DFT results

Q: What does r2SCAN with spin–orbit coupling give for electrons in Cs3Bi (Fm-3m) (remark: The undoped crystal's own electrons and holes change the coefficient by 10 μV/K or more up to 10¹⁸ per cm³ at 900 K, and the second set's often at heavier doping and lower temperature too. Those values hang on the gap, and on giving electrons and holes the same relaxation time. r2SCAN usually makes a gap too narrow. HSE06 gives these bands a gap of 0.54 eV)?
A: The peak thermoelectric power factor per relaxation time at 300 K is 8.7 ×10¹⁰ W/(m K² s), the peak thermoelectric power factor per relaxation time at 600 K is 31 ×10¹⁰ W/(m K² s) and the peak thermoelectric power factor per relaxation time at 900 K is 63 ×10¹⁰ W/(m K² s).

Q: What does r2SCAN with spin–orbit coupling give for electrons in Mg2ScSbO6 (R3)?
A: The peak thermoelectric power factor per relaxation time at 300 K is 11 ×10¹⁰ W/(m K² s), the peak thermoelectric power factor per relaxation time at 600 K is 27 ×10¹⁰ W/(m K² s) and the peak thermoelectric power factor per relaxation time at 900 K is 37 ×10¹⁰ W/(m K² s).